First-principles data

| compound | case | method | remark | In–O distance for the scissile bond (attacked to departing atom) [angstrom] | In–S_mol distance at the attacked In [angstrom] | interatomic distance between the reacting molecule's S and the migrating H [angstrom] | distance d(O–H) between the leaving and transferred atoms [angstrom] |
|---|---|---|---|---|---|---|---|
| a-In<sub>2</sub>O<sub>3</sub> | reaction In-O + H2S → In-SH + H-O of one molecule with one In-O bond, after reaction at one 2.12 Å bond chosen for a low-lying TS, a site with 6 O neighbors on the attacked In and 3 In on the leaving O, at 93° and 102° to the bond | r2SCAN+rVV10 | a learned potential made the glass; other bonds change too; the molecule falls apart with no barrier | 3.83 | 2.56 | 2.11 | 0.98 |